First-principles data

TiN(001)/m-HfO₂(010)/TiN(001) (+3.7 O/nm²), Hf atom (bonded to 7 O at 2.16 to 2.30 Å and 1 C at 2.25 Å; bonded to the added C; 3.1 Å into the monoclinic HfO2(010) from the electrode's outer plane) at C on O's site (2.2 Å into the monoclinic HfO2(010) from the electrode's outer plane) in a stack / PBEsol ΔSCF on r2SCAN geometries (remark: atoms' shifts narrowly missed their lab check; one small model of the interface; the oxide's binding energies are probably too high) / Hf 4f binding-energy shift from gaseous HfF₄ (Fermi-level reference for the solid, vacuum-level reference for the gas) -8.64 eV